First-principles data

rhombohedral LaCuPI in R-3m, No. 166 by HSE06 -> calculated minimum direct energy gap 1.80 eV, calculated band gap including spin-orbit coupling 1.40 eV, calculated direct band gap with SOC 1.79 eV
CaWF5 in P21/c by HSE06 -> calculated minimum direct energy gap 3.24 eV